Task: estimate the r2SCAN meta-GGA result for potassium iodide (P6₃/mmc, No. 194).
Answer: static permittivity 3.9
Measurements on KI (Fm-3m) find a static permittivity of 5.115 (300 K).

Task: estimate the r2SCAN+rVV10 result for thorium oxycarbonate (Amm2, No. 38).
Answer: static permittivity 18.3

Q: What does r2SCAN+rVV10 give for ZrNa₂Se₃ (C2/m, No. 12)?
A: The static permittivity is 19.2.

Task: estimate the r2SCAN+D4 result for CdIBr (P3m1, No. 156).
Answer: static permittivity 8.8